Task: estimate the DFT-LDA result for Ti2InGe [P4/mmm] (remark: doubtful: it includes the strain energy of another functional's geometry).
Answer: E_f -0.4 eV/atom